DFT results

We ran SCAN on Al substituting for Sn (next to 4 Sn) in Sn5Ge3Si2 (Cm) (1 in 15) and found that its DOS within ~0.4 eV of EF is 0.104 states/eV per atom.
We ran DFT (PBEsol) on the (112̄0) face of ordered Cd₀.₅Zn₀.₅S (No. 156) (7.9 Å thick) and found that its CBM depth below vacuum is 3.98 eV.